cubic Pb₂FeSbO₆ (Fm3̄m) by DFT-HSE06 (remark: not the ground state; doubtful: it includes the strain energy of another functional's geometry) => formation energy -1.4 eV/atom
orthorhombic RuIrCo₆ intermetallic (Pmm2) by DFT-PBEsol => formation energy 0.1 eV/atom
rhombohedral cesium lutetium scandium selenide Cs₂LuScSe₄ (R3̄m) by r²SCAN+rVV10+SOC (remark: doubtful: it includes the strain energy of another functional's geometry) => formation energy -1.9 eV/atom
trigonal BaHfN₂O₈ (P3̄m1) by DFT-PBEsol => formation energy -1.4 eV/atom